Crystal, Symmetry, System, Method, Remark, Result
Mo1 Nb1 S8 W2, "Pmm2, #25", "neutral V(W) center (site 1 of 2), pure-element reservoirs, 24-atom supercell", HSE06+D3(BJ), doubtful: it includes the strain energy of another functional's geometry, formation energy 7.40 eV
orthorhombic Ti₃Sn, -, -, PET-OMAD-S (machine-learned potential), -, volume 17.3 Å³ per atom